DFT results

Calculations on a Ga atom (bonded to 4 O; 2.88 Å from the defect) at an O vacancy (charge 0; the missing O was bonded to 2 In and 1 Ga; nearest metals In at 1.9 Å, In at 2.0 Å, Ga at 2.9 Å, Zn at 3.9 Å and Zn at 4.0 Å) in InGaZnO4 in a low-density amorphous state at 5.53 g/cm³ with LAK on r2SCAN geometries (remark: such values missed their lab check; a learned potential made the glass) yield a nuclear quadrupole coupling constant C_Q of ⁷¹Ga of 32.8 MHz.

With transition-state theory on rev-vdW-DF2//r2SCAN+rVV10, we obtain for the reaction SiCl4 → SiCl3* + Cl* (opening one of the surface's Si-O bonds) on dried amorphous SiO2, with strained, exposed Si and 1.4 free OH per nm² (1.45 nm² cell, gas at 10 Pa) (remark: this method missed its lab check on sticking probabilities; one patch of a glass that a learned potential made; the slab has a lower form) an activation energy of the reaction from the adsorbed state, from the local Arrhenius slope at 250 °C of 0.63 eV, a decadic logarithm of the rate coefficient in s⁻¹ for reaction out of the adsorbed state at 250 °C of 5.7, a log10 of the reverse rate constant in s⁻¹ at 250 °C of -0.8 and a log₁₀ of the forward reaction rate per surface site (s⁻¹) at 250 °C, back reaction ignored of -2.4.